Simulation summary

Crystal	Symmetry	System	Functional	Remark	Result
Mo2SSe2Te	Pm	+1% biaxial strain in the (001) plane	HSE06+D3	-	longest distance from Se to its first shell of neighbours 2.526 Å; strain normal to the (001) plane -0.614 %
NaRa2O6Br	Fm-3m	-	DFT-PBEsol	without LO-TO splitting	highest zone-center phonon 626 cm-1
ScInN2	P-4m2	-0.75% strain applied along the [001] axis	DFT-r2SCAN	-	volume 15.0 Å³/atom
LaY3Ag4Te8	P1	-	MACE-MPA-0+D3(BJ) (machine-learned potential)	-	transverse speed of sound in a polycrystal 1.811 km/s; elastic Debye temperature 195.4 K
VNb2CN2	Amm2	-	LAK	doubtful: it includes the strain energy of another functional's geometry	formation energy -0.87 eV/atom
MgZn3Se2Te2	P3m1	at 8 GPa	DFT-PBEsol	-	lattice constant a 3.989 Å; lattice constant c 13.48 Å; density 5.661 g/cm³; mean distance to the nearest neighbour 2.436 Å
Al2CO	I-42d	+1% uniaxial strain along [100]	DFT-PBEsol	-	energy relative to the unstrained cell 0.279 meV/atom; uniaxial stress, positive in tension 0.856 GPa
CsRbHgTe	I-4m2	-	DFT-PBEsol	-	volume 40.4 Å³/atom
MgLaYAl	F-43m	-	DFT-r2SCAN	-	lattice constant a 7.567 Å; density 4.278 g/cm³; mean distance to the nearest neighbour 3.277 Å
MgYAg2	Fm-3m	-	SCAN+rVV10	-	formation energy -0.37 eV/atom
InGa2AsSb2	Cm	-	DFT-r2SCAN	without LO-TO splitting	highest zone-center phonon 246 cm-1
MgCdZn2S4	R3m	-3.6% strain applied along the [11-20] axis	DFT-r2SCAN	-	lattice constant c 39.15 Å; density 3.833 g/cm³; mean distance to the nearest neighbour 2.364 Å; shortest distance from Cd to its first shell of neighbours 2.482 Å; longest distance from Cd to its first shell of neighbours 2.530 Å; mean transverse strain 1.101 %
AlNb2W3	P2/m	-	HSEsol	-	volume 16.0 Å³/atom
Cd3MgS3Se	P3m1	-	DFT-HSE06	-	theoretical band gap 2.06 eV
Ag2Al2SeS3	C2	-	MS2	-	energy of mixing from AgAlSe2 and AgAlS2 in the I-42d structure 3.454 meV/atom
ZrTaV2Ge2	P4mm	-	PET-OMat-S (machine-learned potential)	-	formation energy -0.53 eV/atom